Computed values

## a Ga dangling bond (backed by three N) with added S near the interface of Si3N4 on the polar faces of GaN, 0.6 Å into the GaN from interface 1, the Ga face, (0001), of GaN against Si3N4
HSE06 results
remark: one site in one model; a lower structure may be missing; the passivant also bonds to other atoms; its rebonding leaves an atom further out short of a bond; this method missed its lab check
ε(+1/-1) − E_VBM, GaN: 1.79 eV

## near-interface H interstitial at SiO2 on GaN(1-100), on the a-SiO2 side, 0.9 Å from interface 2, bonds: 1 O at charge +1, 1 Si at charge -1
HISS results
remark: one site in one model; its depth differs with its charge; the same calculation in HSE06 missed its lab check
ε(+1/-1) − E_VBM, GaN: 3.52 eV

## V_N–H complex near the Al2O3/GaN(0001) interface, 1.5 Å deep in GaN, interface 1, Ga-face (0001) GaN/Al2O3
TASK results
remark: one site in one model; the passivant doesn't stay bonded at the defect; includes a wider rearrangement of the stack; its depth differs with its charge; the same calculation in HSE06 missed its lab check
ε(+4/+2) − E_VBM, GaN: 0.89 eV
ε(+2/0) − E_VBM, GaN: 1.99 eV

## V_N near the Al2SiO5/GaN(0001) interface, 6.2 Å into GaN from interface 2, N-face GaN (000-1) / Al2SiO5, 4-fold Ga coordination
r²SCAN results
remark: one site in one model; the same calculation in HSE06 missed its lab check
ε(+1/0) − E_VBM, GaN: 2.32 eV